DFT results

Formula  Space group  System  Theory  Remark  ΔE_f [eV]
orthorhombic lanthanum copper oxide  -  neutral copper vacancy defect, 28-site supercell, all Δμ = 0 relative to the elemental phases  AM05  doubtful: it includes the strain energy of another functional's geometry  1.2
Co₂Al₅  P6₃/mmc  neutral native cobalt interstitial, Co-rich limit, 28-atom supercell  DFT (PBEsol)  -  0.6
Ga₂AlAs₃  P-4m2  neutral native aluminum interstitial, 24-site supercell, all Δμ = 0 relative to the elemental phases  DFT (PBEsol)  -  2.5
ordered Ge₀.₇₅Si₀.₂₅  P3m1  neutral antisite germanium on the silicon sublattice (site 2 of 2), Si-rich limit, 32-atom supercell  DFT (PBE)  doubtful: it includes the strain energy of another functional's geometry  -0.1